Computed values

At the PBEsol level, Be$_2$Cd$_2$SeTe$_3$ (C2) shows an average nearest-neighbor distance at the 4-coordinate Be site of 2.392 Å.